At the LDA level, cubic Co₂FeZn [Fm-3m] shows a magnetic moment per atom of 1.15 μB/atom.
According to r2SCAN, orthorhombic PbS₂ [Pnnm] has an energy at which optical absorption first reaches 10 per micrometre of 1.411 eV, a R(589 nm) of 26.76 %, a refractive index n (λ = 589 nm) of 3.018, an extinction coefficient at 589 nm of 0.582, a refractive index n (λ = 193 nm) of 1.619 and an extinction coefficient at 193 nm of 1.542.